DFT results

Within HSE06 ΔSCF on r2SCAN+rVV10 geometries, a surface Hf atom (bonded to 6 O, and to O of the adsorbate; 1.6 Å below the adsorbate-free surface's top heavy atom) beside reacted HCOOH (split into CHO2 (on Hf) and H (on N)) on aminated (001) surface of monoclinic HfO2 with 3.8 bridging NH2 and 3.8 bridging OH groups per nm² (at a coverage of 0.95/nm²) (remark: its lab check passed, but had no case like this; the surface is metastable, as it has a lower form; its calibration, in a metal, may not carry over; other products may be lower; less sure for a transition metal in a compound) is found to have a binding energy Eb of the hafnium 4f7/2 level with respect to the vacuum level of the surface without adsorbates (calibrated to one measured line) of 20.89 eV.